Calculated properties

PBEsol predicts that BaSrMg2In6 in C222 has a bulk modulus of 41 GPa.